Compound  Space group  Method  ΔH_f [eV/atom]
BaScAgTe3  Cmcm  PBEsol  -1.1